Calculated properties

- Sc2Cu3 [Cmce, no. 64]: r²SCAN unscreened plasma energy of free electrons 3.32 eV, least unscreened plasma energy over polarisations 2.87 eV, lowest plasmon 12.97 eV, plasmonic quality −ε1/ε2 at 633 nm 0.70, sunlight absorbed by an opaque piece 37 %, daylight through a 10 nm film 39 %